DFT-PBE run on Rb4PCl in Pmn21, (100) slab, 10.7 Å film (remark: doubtful: it includes the strain energy of another functional's geometry) finished: surface energy = 0.24 J/m²
PET-MAD-S 1.6 (machine-learned potential) run on HfSiC2 in R3m, (11-20) slab, 5.0 Å film finished: surface energy = 1.87 J/m²
PET-OMat-S (machine-learned potential) run on SrPdCdGa2 in P4/nmm, (100) surface, 8.8 Å film finished: surface energy = 0.70 J/m²
AM05 run on ordered Sr0.5Ca0.5 in P4/mmm, (110) slab, 17.3 Å film finished: surface energy = 0.43 J/m²
SevenNet-l3i5 (machine-learned potential) run on ordered Ga0.5Al0.5Bi in P3m1, (11-20) slab, 8.9 Å film finished: surface energy = 0.31 J/m²
rigid-ion Morse (force field) run on low quartz (silica), (0001) slab, 12.7 Å film finished: surface energy = 2.59 J/m² [measured: SiO2 (quartz, P3121): mean surface energy 0.78 J/m² (powder)]
DFT-PBEsol run on CuPt-ordered Ga0.5Al0.5As in R3m, (11-20) slab, 4.0 Å film finished: surface energy = 0.62 J/m²
PET-OMat-S (machine-learned potential) run on PdNiSi2 in P4mm, (110) surface, 4.6 Å film finished: surface energy = 0.75 J/m²
DFT (LDA) run on In3P2Sb in I-4m2, (100) slab, 4.3 Å film (remark: doubtful: it includes the strain energy of another functional's geometry) finished: surface energy = 0.55 J/m²
DFT-PBEsol run on Hf2Zr2C3N in R-3m, (11-20) slab, 6.5 Å film finished: surface energy = 3.46 J/m²
DFT-PBE run on NiFe in R-3m, (11-20) slab, 7.5 Å film finished: surface energy = 2.23 J/m²
SevenNet-l3i5 (machine-learned potential) run on HfNi2Si2 in I4/mmm, (100) slab, 5.6 Å film finished: surface energy = 1.76 J/m²
DFT-PBEsol run on NbPS in Immm, (001) slab, 17.9 Å film finished: surface energy = 1.42 J/m²
revPBE run on V2Al5 in P4/mbm, (100) slab, 4.5 Å film (remark: doubtful: it includes the strain energy of another functional's geometry) finished: surface energy = 1.95 J/m²
DFT-PBEsol run on Ag2CuSn in Pmn21, (100) slab, 4.6 Å film finished: surface energy = 0.85 J/m²
DFT-PBEsol run on Ti3Nb3Bi2 in R32, (10-10) slab, 4.3 Å film finished: surface energy = 1.50 J/m²
MACE-MPA-0 (machine-learned potential) run on Cu3AlIn2O6 in C2/m, (010) slab, 9.5 Å film finished: surface energy = 0.99 J/m²
DFT-PBEsol run on Cu2AsBr in P3m1, (11-20) slab, 8.9 Å film finished: surface energy = 0.12 J/m²
vdW-DF-cx run on ferroelectric LiNbO3 in R3c, (11-20) surface, 5.1 Å film (remark: doubtful: it includes the strain energy of another functional's geometry) finished: surface energy = 1.22 J/m²
rVV10 run on ordered CdS0.5Se0.5 in P3m1, (11-20) slab, 8.4 Å film (remark: doubtful: it includes the strain energy of another functional's geometry) finished: surface energy = 0.44 J/m²
r²SCAN+rVV10 run on VW2CN2 in Amm2, (010) surface, 7.1 Å film (remark: doubtful: it includes the strain energy of another functional's geometry) finished: surface energy = 3.30 J/m²
DFT-PBE run on zinc-blende cadmium telluride, (110) slab, 9.4 Å film finished: surface energy = 0.20 J/m²
DFT-r2SCAN run on LaRhGe3 in I4mm, (100) slab, 8.8 Å film finished: surface energy = 1.04 J/m²
LAK run on CsRbClI in R3m, (11-20) slab, 10.2 Å film (remark: doubtful: it includes the strain energy of another functional's geometry) finished: surface energy = 0.22 J/m²